First-principles data

PBEsol run on trigonal tungsten niobium aluminum nitride W₃NbAl₂N₂ (space group P3m1) finished: formation energy = -0.3 eV atom⁻¹
HSE06+D3(BJ) run on triclinic C₆H₁₂AgN₂O₈ (space group P1̄) finished: formation energy = -0.5 eV atom⁻¹